Computed values

At the DFT (r2SCAN) level, I bound to a monovacancy in cubic Rh (rhodium) (Fm-3m) (I next to 12 Rh) shows a smallest ħω of the three localized I modes in a rigid host lattice of 15 meV, a ħω_2 of I in the frozen host (ω1 ≤ ω2 ≤ ω3) of 15 meV and a highest vibrational mode energy ħω of I (host atoms fixed) of 15 meV.